[HSE06] diamond cubic Si (Fd-3m), Sn on Si's site next to Zn on Si's site, charge -1, spin 1/2, about C3v symmetry, nucleus: Si with 4 Si at 2.35 to 2.36 Å, 3.91 Å from the atom with the most spin, mean of 3 alike: spin density integrated over the atom's Voronoi cell = 0.029 electrons, net s-electron spin within the atom's projector augmented-wave sphere = 0.002 electrons, p contribution to the site's PAW-sphere spin magnetisation = 0.011 electrons, d-projected spin magnetization within the atom's PAW sphere = 0.001 electrons
[HSE06] baddeleyite-type hafnium dioxide, (Ti(Hf) + V(O)) complex, charge 0, spin 1, on the O site with 3 Hf at a mean 2.08 Å, about C1 symmetry, nucleus: Ti with 6 O at 2.04 to 2.26 Å, part of the defect and with the most spin: spin density integrated over the atom's Voronoi cell = 1.280 electrons, net s-electron spin within the atom's projector augmented-wave sphere = 0.015 electrons, p contribution to the site's PAW-sphere spin magnetisation = 0.018 electrons, d-projected spin magnetization within the atom's PAW sphere = 1.072 electrons
[HSE06] 4H-carborundum, Fe(Si) center, 4H polytype, charge 0, spin 2, on the hexagonal site of Si, about Cs symmetry, nucleus: Si with 4 C at 1.88 to 1.90 Å, 3.07 Å from the atom with the most spin, mean of 2 alike: spin density integrated over the atom's Voronoi cell = 0.006 electrons, net s-electron spin within the atom's projector augmented-wave sphere = 0.004 electrons, p contribution to the site's PAW-sphere spin magnetisation = 0.003 electrons, d-projected spin magnetization within the atom's PAW sphere = -0.003 electrons
[HSE06] low quartz (silicon dioxide), (C(O) + N(O)) complex, charge 0, spin 1/2, about C1 symmetry, nucleus: Si with 3 O at 1.62 to 1.64 Å and 1 C at 1.86 Å, 1.86 Å from the atom with the most spin: spin density integrated over the atom's Voronoi cell = 0.021 electrons, net s-electron spin within the atom's projector augmented-wave sphere = -0.005 electrons, p contribution to the site's PAW-sphere spin magnetisation = -0.004 electrons, d-projected spin magnetization within the atom's PAW sphere = 0.009 electrons
[HSE06] β-trisilicon tetranitride (No. 176), Ti(i) center, charge 0, spin 1, about Ci symmetry, nucleus: Si with 4 N at 1.72 to 1.76 Å, 2.8 Å from the atom with the most spin, mean of 2 alike (remark: this charge is never the stable one): spin density integrated over the atom's Voronoi cell = 0.028 electrons, net s-electron spin within the atom's projector augmented-wave sphere = -0.001 electrons, p contribution to the site's PAW-sphere spin magnetisation = 0.004 electrons, d-projected spin magnetization within the atom's PAW sphere = 0.006 electrons